Calculated properties

At the PBE level, CsKAgSbCl6 [F-43m] shows an electron band mass of 0.35 m0.